{"compound": "Zn₄Mg₂Ba₃", "space_group": "C2/m", "method": "r²SCAN", "electrons per atom (filled shells, Ba 5p)": 6.0, "band centre from the Fermi level (filled shells, Ba 5p) [eV]": -14.31, "electrons per atom (filled shells, Zn 3d)": 10, "band centre from the Fermi level (filled shells, Zn 3d) [eV]": -7.32}
{"compound": "Cu₂SrLi₂As₂", "space_group": "R-3m", "method": "r²SCAN", "electrons per atom (filled shells, Cu 3d)": 9.8, "band centre from the Fermi level (filled shells, Cu 3d) [eV]": -3.22, "electrons per atom (filled shells, As 4s)": 1.7, "band centre from the Fermi level (filled shells, As 4s) [eV]": -11.48, "electrons per atom (filled shells, As 4p)": 4.7, "band centre from the Fermi level (filled shells, As 4p) [eV]": -3.30}
{"compound": "HfCr3Ge2", "space_group": "P63/mmc", "method": "r²SCAN", "electrons per atom (filled shells, Ge 4p)": 3.1, "band centre from the Fermi level (filled shells, Ge 4p) [eV]": -4.02}
{"compound": "C5H4N4O", "space_group": "C2/c", "method": "r²SCAN+rVV10", "electrons per atom (filled shells, C 2p)": 2.7, "band centre from the valence band top (filled shells, C 2p) [eV]": -5.09, "electrons per atom (filled shells, H 1s)": 0.6, "band centre from the valence band top (filled shells, H 1s) [eV]": -6.22, "electrons per atom (filled shells, O 2p)": 4.6, "band centre from the valence band top (filled shells, O 2p) [eV]": -4.22}
{"compound": "Ga₄In₂Ca₃", "space_group": "C2/m", "method": "r²SCAN", "electrons per atom (filled shells, Ga 4p)": 2.6, "band centre from the Fermi level (filled shells, Ga 4p) [eV]": -2.62}
{"compound": "C₁₂H₁₇BrO₂", "space_group": "P-1", "method": "r²SCAN+rVV10", "electrons per atom (filled shells, Br 4p)": 5.1, "band centre from the valence band top (filled shells, Br 4p) [eV]": -2.07}
{"compound": "MnEuH₅", "space_group": "Pnma", "method": "r²SCAN", "electrons per atom (filled shells, Eu 5d)": 1.6, "band centre from the Fermi level (filled shells, Eu 5d) [eV]": -4.66, "electrons per atom (filled shells, Eu 4f)": 6.8, "band centre from the Fermi level (filled shells, Eu 4f) [eV]": -0.35, "electrons per atom (filled shells, Mn 3d)": 5.8, "band centre from the Fermi level (filled shells, Mn 3d) [eV]": -2.91}
{"compound": "Zn₅Au₁₂Ca₂", "space_group": "R-3m", "method": "r²SCAN", "electrons per atom (filled shells, Au 5d)": 9.8, "band centre from the Fermi level (filled shells, Au 5d) [eV]": -4.73, "electrons per atom (filled shells, Zn 3d)": 10, "band centre from the Fermi level (filled shells, Zn 3d) [eV]": -7.76}
{"compound": "Sb₁₇S₂₇", "space_group": "P1", "method": "r²SCAN+rVV10", "electrons per atom (filled shells, Sb 5s)": 1.8, "band centre from the Fermi level (filled shells, Sb 5s) [eV]": -8.56, "electrons per atom (filled shells, Sb 5p)": 2.4, "electrons per atom (filled shells, S 3p)": 4.6, "band centre from the Fermi level (filled shells, S 3p) [eV]": -2.89}
{"compound": "Pd₂TaTe₃", "space_group": "P2₁/m", "method": "r²SCAN+rVV10", "electrons per atom (filled shells, Te 5p)": 4.2, "band centre from the Fermi level (filled shells, Te 5p) [eV]": -3.21}
{"compound": "C₁₀H₈CdCl₄N₂", "space_group": "P2₁/c", "method": "r²SCAN+rVV10", "electrons per atom (filled shells, N 2p)": 3.6, "band centre from the valence band top (filled shells, N 2p) [eV]": -3.93, "electrons per atom (filled shells, H 1s)": 0.7, "band centre from the valence band top (filled shells, H 1s) [eV]": -5.67, "electrons per atom (filled shells, Cd 4d)": 10, "band centre from the valence band top (filled shells, Cd 4d) [eV]": -6.23}
{"compound": "Cr₄Ta₂Si₅", "space_group": "Ibam", "method": "r²SCAN", "electrons per atom (filled shells, Ta 5d)": 4.2, "band centre from the Fermi level (filled shells, Ta 5d) [eV]": -3.16, "electrons per atom (filled shells, Cr 3d)": 5.4, "band centre from the Fermi level (filled shells, Cr 3d) [eV]": -2.37, "electrons per atom (filled shells, Si 3p)": 2.8, "band centre from the Fermi level (filled shells, Si 3p) [eV]": -4.56}
{"compound": "GaCuIrRh", "space_group": "F-43m", "method": "r²SCAN", "electrons per atom (filled shells, Rh 4d)": 8.4, "band centre from the Fermi level (filled shells, Rh 4d) [eV]": -2.40, "electrons per atom (filled shells, Ir 5d)": 8.1, "band centre from the Fermi level (filled shells, Ir 5d) [eV]": -2.63, "electrons per atom (filled shells, Cu 3d)": 9.7, "band centre from the Fermi level (filled shells, Cu 3d) [eV]": -2.59}
{"compound": "Ga₇NiLa₂", "space_group": "P4mm", "method": "r²SCAN", "electrons per atom (filled shells, Ga 4s)": 1.0, "band centre from the Fermi level (filled shells, Ga 4s) [eV]": -6.61, "electrons per atom (filled shells, Ga 4p)": 2.0, "band centre from the Fermi level (filled shells, Ga 4p) [eV]": -3.42}
{"compound": "CdHg₂F₈", "space_group": "P-1", "method": "r²SCAN+rVV10", "electrons per atom (filled shells, Hg 5d)": 9.5, "band centre from the valence band top (filled shells, Hg 5d) [eV]": -5.06, "electrons per atom (filled shells, Cd 4d)": 9.9, "band centre from the valence band top (filled shells, Cd 4d) [eV]": -5.38, "electrons per atom (filled shells, F 2p)": 5.6, "band centre from the valence band top (filled shells, F 2p) [eV]": -2.54}
{"compound": "Ga₉ZrY₂", "space_group": "P4/mmm", "method": "r²SCAN", "electrons per atom (filled shells, Ga 4p)": 1.9, "band centre from the Fermi level (filled shells, Ga 4p) [eV]": -3.53}